crystal	space group	method	result
Al3TbCl12	No. 151	r2SCAN+rVV10	Tb 5d orbital occupancy per atom 1.6; Al 3p orbital occupancy per atom 1.4; Cl 3p orbital occupancy per atom 5.4; VBM-referenced center of mass of the occupied Cl 3p partial DOS -1.83 eV
Pt8DyP2	No. 12	r2SCAN meta-GGA	Dy 5d orbital occupancy per atom 2.0; DOS-weighted average of E − E_F over occupied Dy 5d states -3.55 eV; Pt 5d orbital occupancy per atom 8.9; DOS-weighted average of E − E_F over occupied Pt 5d states -3.64 eV; P 3p orbital occupancy per atom 3.4; DOS-weighted average of E − E_F over occupied P 3p states -6.34 eV
TiVCrFe	P4mm	r2SCAN meta-GGA	Fe 3d orbital occupancy per atom 6.8; DOS-weighted average of E − E_F over occupied Fe 3d states -2.39 eV
Mg12In3Bi	P4/mmm	r2SCAN meta-GGA	Bi 6p orbital occupancy per atom 4.6; DOS-weighted average of E − E_F over occupied Bi 6p states -3.27 eV
Ru5WHf2B2	No. 127	r2SCAN meta-GGA	Hf 5d orbital occupancy per atom 2.8; DOS-weighted average of E − E_F over occupied Hf 5d states -3.15 eV; W 5d orbital occupancy per atom 4.6; DOS-weighted average of E − E_F over occupied W 5d states -3.79 eV; Ru 4d orbital occupancy per atom 7.2; DOS-weighted average of E − E_F over occupied Ru 4d states -3.27 eV
zinc telluride (ZnTe)	No. 181	r2SCAN+rVV10	Zn 3d orbital occupancy per atom 10; VBM-referenced center of mass of the occupied Zn 3d partial DOS -7.27 eV; Te 5s orbital occupancy per atom 1.9; VBM-referenced center of mass of the occupied Te 5s partial DOS -11.42 eV; Te 5p orbital occupancy per atom 5.0; VBM-referenced center of mass of the occupied Te 5p partial DOS -2.77 eV
Pt2IrV	No. 123	r2SCAN meta-GGA	V 3d orbital occupancy per atom 3.8; DOS-weighted average of E − E_F over occupied V 3d states -2.45 eV; Ir 5d orbital occupancy per atom 8.0; DOS-weighted average of E − E_F over occupied Ir 5d states -3.42 eV; Pt 5d orbital occupancy per atom 8.9; DOS-weighted average of E − E_F over occupied Pt 5d states -4.32 eV
GaSnO2Cl	P21/m	r2SCAN+rVV10	Ga 4s orbital occupancy per atom 0.6; VBM-referenced center of mass of the occupied Ga 4s partial DOS -6.92 eV; Ga 4p orbital occupancy per atom 0.8; VBM-referenced center of mass of the occupied Ga 4p partial DOS -4.29 eV; Sn 5s orbital occupancy per atom 1.6; VBM-referenced center of mass of the occupied Sn 5s partial DOS -3.90 eV